First-principles data

1. Ru(CO)4 adsorbed on Ru(0001) already carrying 7.9 CO adsorbates per square nanometre, cell cross-section 1.02 nm^2: rev-vdW-DF2 (remark: a ligand is bound by another atom than usual) shortest bond from adsorbate Ru to surface Ru 2.72 Å, shortest bond from adsorbate C to surface Ru 2.03 Å, Ru-O bond length within the adsorbate 2.34 Å, longest C-O bond length within the adsorbate 1.23 Å, longest Ru-C bond length within the adsorbate 1.95 Å
2. a Ge vacancy near the interface of SiO2 on Si0.75Ge0.25(001) strained to Si, 6.1 Å into the Si0.75Ge0.25 from interface 2, at a site bonded to 1 Ge + 3 Si, Fermi level at the VBM of Si0.75Ge0.25, against Ge: DFT-HSE06 (remark: one site in one model; a nearby site is lower; a lower state of another sort isn't counted; not converged with the cell's size; not checked against measurements) formation energy (charge -1) 4.30 eV, formation energy (charge -2) 5.05 eV